First-principles data

Within TASK, interstitial-type O defect near the interface of an orthorhombic HfO₂(100) layer on non-crystalline SiO₂ (1.2 Å deep in the amorphous SiO₂ measured from interface #1, number of bonds: 2 to O for charge +2 e, 1 to Hf and 1 to Si for charge -2 e) (remark: one site in one model; includes a wider rearrangement of the stack; the defect moves or rebonds away from this site; its depth differs with its charge; the same calculation in HSE06 missed its lab check) is found to have a CTL (+1/0) relative to the o-HfO₂ VBM of 1.58 eV.